First-principles data

Crystal	Space group	System	Theory	Remark	Result
Eu2Li2Te2HF	P-4m2	1 + 1 superlattice	LDA (VWN)	-	maximum atom-resolved spin moment 6.769 μB
CrWMn2O8	Amm2, no. 38	superlattice with 1/1 periodicity	r2SCAN	-	maximum atom-resolved spin moment 4.139 μB
K2RuI6	Fm-3m, no. 225	-	r2SCAN-L	-	maximum atom-resolved spin moment 1.282 μB
SmOBr	P4/nmm, no. 129	-	r2SCAN+D3(BJ)	-	maximum atom-resolved spin moment 4.878 μB
GdAsO4	I41/amd	-	HSE06	-	maximum atom-resolved spin moment 6.943 μB
Eu2HFCl2	P-4m2	1 + 1 superlattice	PBEsol+SOC	-	maximum atom-resolved spin moment 6.622 μB; maximum absolute local orbital moment 0.072 μB
LaCmBr3Cl3	P-6, no. 174	superlattice with 1/1 periodicity	r2SCAN	-	maximum atom-resolved spin moment 6.539 μB
CaMnO2	P4/mmm	1 + 1 superlattice	PBEsol+U	not the ground state	maximum atom-resolved spin moment 4.483 μB
NpO2F2	-	sheet, two layers, parallel, O over F	HSE06	-	maximum atom-resolved spin moment 1.122 μB
MgMnW2O8	P-1	2 + 2 superlattice	r2SCAN	not the ground state	maximum atom-resolved spin moment 4.257 μB
KGdSeS	P2/m, no. 10	-	PBEsol	-	maximum atom-resolved spin moment 6.929 μB
Fe6ScAlN	P4/mmm, no. 123	superlattice with 2/2 periodicity	HSE06	-	maximum atom-resolved spin moment 2.822 μB
GdVO4	I41/amd, no. 141	-	HISS	-	maximum atom-resolved spin moment 6.939 μB
VSnO4	P-421m, no. 113	superlattice with 2/2 periodicity	LAK	-	maximum atom-resolved spin moment 1.033 μB
MoTaO4	P2/m, no. 10	-	HSE06+D3(BJ)	-	maximum atom-resolved spin moment 2.509 μB
VGeO2	R-3m, no. 166	-	HSE06	-	maximum atom-resolved spin moment 1.828 μB
LaAmI6	P-6	1 + 1 superlattice	HISS	-	maximum atom-resolved spin moment 5.965 μB
MgMnMo2O8	P2, no. 3	superlattice with 1/1 periodicity	LDA+U	-	maximum atom-resolved spin moment 4.421 μB
MgMnSe2	P4/nmm, no. 129	superlattice with 2/2 periodicity	HISS	not the ground state	maximum atom-resolved spin moment 4.705 μB
Ca2Eu2As2O	Cmm2	2 + 2 superlattice	HSE06	-	maximum atom-resolved spin moment 6.917 μB
NaCuMnSe2	P3m1, no. 156	-	PBEsol0	-	maximum atom-resolved spin moment 4.462 μB
GdIr3C	Pm-3m	-	HSE06	-	maximum atom-resolved spin moment 6.882 μB